Simulation summary

r2SCAN+rVV10 predicts that Al2O3 (100) (C2/m) on WN (10-10) (P-6m2) (remark: this method missed its lab check) has an out-of-plane static permittivity of the film's bulk crystal of 8.03 and an optical dielectric constant of the film's bulk crystal along the film normal of 3.01.

r2SCAN+rVV10 predicts that Ru (0001) on ZrC (110) has an interfacial spacing d of 1.57 Å.

r2SCAN+rVV10 predicts that Fd-3m ZnGa2O4(111) on Cm ScAl3N4(010) [wurtzite (11-20)] has an ideal work of separation of 2.36 J/m², a shortest nearest-neighbour distance across the interface of 1.82 Å and an interfacial dipole of 0.23 eV.

r2SCAN+rVV10 with HSE06 band edges predicts that GaAs (100) (F-43m) deposited on AlAs (100) (F-43m), fit 2 has a valence band offset (GaAs relative to AlAs) of 0.62 eV. As measured, the interface of AlAs with GaAs has a valence band offset of 0.4 eV (GaAs's edge is the higher, XPS).

HSE06 + SOC gives the ZnS0.125Se0.875/GaAs heterojunction on a (110) GaAs substrate a valence band offset (ZnS0.125Se0.875 relative to GaAs) of -0.988 eV, a computed band gap of ZnS0.125Se0.875 of 2.336 eV and a computed band gap of GaAs of 1.304 eV.

DFT-r2SCAN predicts that Ti5Ge3 in contact with Ge (001) has a specific interface energy γ_i of 0.96 J/m².

r2SCAN with HSE06 band edges gives Al2O3 covered by crystalline Sc (remark: a learned potential made the glass; doubtful) a p-type Schottky barrier of 4.958 eV.

DFT-r2SCAN predicts that Sn in contact with GaAs (001) has a specific interface energy γ_i of 0.46 J/m².

r2SCAN+rVV10 with HSE06 band edges predicts that Cu2ZnGeS4 (001) (I-42m) contacted by Ta (100) (Im-3m) (remark: this method failed a lab check: a barrier's change between two metals on one substrate) has an n-type Schottky barrier of 1.08 eV and a p-type Schottky barrier of 0.58 eV.

r2SCAN+rVV10 with HSE06 band edges predicts that ZrSe3 (001) (P2_1/m) contacted by SrSn (111) (Cmcm) (remark: this method failed a lab check: a barrier's change between two metals on one substrate) has an n-type Schottky barrier of 0.17 eV and a p-type Schottky barrier of 0.78 eV.

r2SCAN+rVV10 with HSE06 band edges predicts that PtTeSe on Mo0.75W0.25Te2 has a conduction band offset (PtTeSe relative to Mo0.75W0.25Te2) of -0.593 eV.

DFT-r2SCAN gives ErAu2 in contact with Si (001) a specific interface energy γ_i of 0.64 J/m².

DFT-r2SCAN predicts that AuSb2 on Ge(001) has a specific interface energy γ_i of 0.45 J/m².

r2SCAN+rVV10 gives Ti2Se (100) (Pnnm) on HfO2 (100) (Pca2_1) a shortest nearest-neighbour distance across the interface of 2.02 Å and an interfacial dipole of -0.24 eV.

r2SCAN+rVV10 with HSE06 band edges predicts that InAs (110) (F-43m) deposited on BaZrO3 (110) (Pm-3m) has a valence band offset (InAs relative to BaZrO3) of 3.17 eV and a conduction band offset (InAs relative to BaZrO3) of -1.21 eV.

a dielectric-dependent hybrid + SOC predicts that the KNbO3/SrSn0.5Ti0.5O3 heterojunction on a (001) GdScO3 substrate has a valence band offset (KNbO3 relative to SrSn0.5Ti0.5O3) of 0.317 eV, a computed band gap of KNbO3 of 2.932 eV and a computed band gap of SrSn0.5Ti0.5O3 of 5.210 eV.

r2SCAN+rVV10 predicts that PrH2 (110) (Fm-3m) on La2Hf2O7 (110) (Fd-3m) (remark: this method failed a lab check: work of separation) has an ideal work of separation of 1.32 J/m².

r2SCAN+rVV10 gives Bi (0001) on B-terminated TiB2 (0001) an ideal work of separation of 1.34 J/m², a W_adh (upper limit 2 × metal surface energy) of 0.62 J/m², a Young–Dupré contact angle of 0 degrees and an interfacial spacing d of 2.33 Å.

r2SCAN+rVV10 with dielectric-dependent hybrid r2SCAN band edges gives I-42d CuGaSe2(110) on F-43m ZnSe(110) (remark: this method missed its lab check) a conduction band offset (CuGaSe2 relative to ZnSe) of -0.39 eV.

r2SCAN with HSE06 band edges gives NbO on AlGaAs2(001) (remark: this method failed its lab check) an n-type Schottky barrier of 1.03 eV and a p-type Schottky barrier of 0.71 eV.

r2SCAN+rVV10 predicts that the monolayer ZrNCl/Au (110) interface has an ideal work of separation (unrelaxed) of 0.379 J/m², a height of the monolayer above the substrate surface of 2.864 Å, a work function Φ of the contact of 5.026 eV and a vacuum-level shift ΔE_vac upon sheet adsorption of -0.268 eV.

DFT-r2SCAN gives Al2O3 covered by NiSb (remark: a learned potential made the glass) a separated-electrode WF of 4.529 eV and a work of separation W_sep without relaxation of 0.116 J/m².

r2SCAN+rVV10 gives LuRh2 (100) (Fd-3m) on TlF (100) (Pbcm) a shortest nearest-neighbour distance across the interface of 2.10 Å and an interfacial dipole of 0.59 eV.

r2SCAN+rVV10 with HSE06 band edges gives AgInSe2 (110) (I-42d) deposited on CdS (110) (F-43m) (remark: not checked against measurements) a valence band offset (AgInSe2 relative to CdS) of 0.96 eV and a conduction band offset (AgInSe2 relative to CdS) of -0.27 eV.

dielectric-dependent PBE0 predicts that the Sc0.9La0.1O0.91N0.39–GaN interface (remark: a learned potential made the glass) has a computed insulator band gap of 3.861 eV.

r2SCAN+rVV10 predicts that Rh (001) on MgWO4 (010) (remark: this method failed a lab check: a work of adhesion's change between two substrates) has an ideal work of separation of 1.00 J/m², a W_adh (upper limit 2 × metal surface energy) of 1.00 J/m² and a Young–Dupré contact angle of 132 degrees.

DFT-r2SCAN predicts that NbRh on 6H-SiC(000-1) has a specific interface energy γ_i of 0.89 J/m².

r2SCAN+rVV10 with HSE06 band edges predicts that Fm-3m Pt(100) on P21/c ZnAs2(100) (remark: this method failed a lab check: a barrier's change between two metals on one substrate) has an n-type Schottky barrier of 0.61 eV and a p-type Schottky barrier of 0.27 eV.

r2SCAN+rVV10 predicts that SrAg5 (10-10) (P6/mmm) on Cr (100) (Im-3m) has an ideal work of separation of 2.01 J/m², a shortest nearest-neighbour distance across the interface of 2.66 Å and a work function of SrAg5 minus that of Cr of 0.36 eV.

DFT-r2SCAN gives HfSi2 in contact with Ge (001) a specific interface energy γ_i of 0.78 J/m².

r2SCAN+rVV10 with HSE06 band edges gives Ge (110) (Fd-3m) contacted by ScGe (010) (Cmcm) (remark: this method failed a lab check: a barrier's change between two metals on one substrate) an n-type Schottky barrier of 0.83 eV and a p-type Schottky barrier of -0.16 eV.

HSE06 + SOC predicts that the Al0.4375Ga0.5625As0.625P0.375/Ge heterojunction on a (110) Ge substrate (remark: this method failed a lab check: barrier for electrons) has a conduction band offset (Ge relative to Al0.4375Ga0.5625As0.625P0.375) of -0.265 eV.